Calculated properties

compound & functional & remark & result \\
\hline
the (21-33) twin boundary in WC-type MoP & r²SCAN & not checked against measurements & work of separation to the crystal's plain, relaxed faces 2.75 J/m²; work of cleaving the perfect crystal on the boundary's planes 4.33 J/m² \\
the Σ3 (552)/(112)[1-10] asymmetric tilt grain boundary in bcc Ta & r²SCAN & not checked against measurements; may depend on the cell's size & work of separation to the crystal's plain, relaxed faces 4.53 J/m² \\
the Σ3 (771)/(113)[1-10] asymmetric tilt grain boundary in fcc Al & r²SCAN & not checked against measurements & work of separation to the crystal's plain, relaxed faces 1.88 J/m²; work of cleaving the perfect crystal on the boundary's planes 2.20 J/m² \\
Σ67 (337)[1-10] symmetric tilt grain boundary in rock-salt TiN & r²SCAN & not checked against measurements & work of separation to the crystal's plain, relaxed faces 3.05 J/m²; work of cleaving the perfect crystal on the boundary's planes 5.74 J/m² \\
the Σ11 (441)/(-2-25)[1-10] asymmetric tilt grain boundary in diamond-cubic Si & r²SCAN & not checked against measurements & work of separation to the crystal's plain, relaxed faces 2.72 J/m²; work of cleaving the perfect crystal on the boundary's planes 3.45 J/m² \\